DFT results

crystal, space group, case, functional, result
Mg3ZnO4, Pm-3m, -1.2% uniaxial strain along [111], GGA-PBEsol, lowest zone-center optical phonon frequency (negative if imaginary) 183.1 cm⁻¹; ⟨ε_∞⟩ 3.700; long-wavelength refractive index n_∞ averaged over polarisation directions 1.923; Δn (n_e − n_o) -0.008
orthorhombic In2NP, Pmc2_1, +2% [100] uniaxial strain, SevenNet-l3i5+D3(BJ) (machine-learned potential), lowest zone-center optical phonon frequency (negative if imaginary) 58.86 cm⁻¹
tetragonal cesium superoxide, -, -, DFT-LDA, lowest zone-center optical phonon frequency (negative if imaginary) 154.5 cm⁻¹
Y2ScInN4, I-4m2, "+4.5% biaxial strain in the (001) plane, other dimensions held", GGA-PBE, lowest zone-center optical phonon frequency (negative if imaginary) -173.0 cm⁻¹
trigonal GaAlN2, P3m1, -0.75% [0001] uniaxial strain, GGA-PBE, lowest zone-center optical phonon frequency (negative if imaginary) 182.6 cm⁻¹
tetragonal Ga4PN2Sb, I-42m, -, PET-OMAD-S (machine-learned potential), lowest zone-center optical phonon frequency (negative if imaginary) 94.79 cm⁻¹
tetragonal Ge5SiN8, I-4, -, PET-MAD-S 1.6 (machine-learned potential), lowest zone-center optical phonon frequency (negative if imaginary) 158.6 cm⁻¹
CuAu-ordered InGaSb2, -, -, SevenNet-l3i5 (machine-learned potential), lowest zone-center optical phonon frequency (negative if imaginary) 42.13 cm⁻¹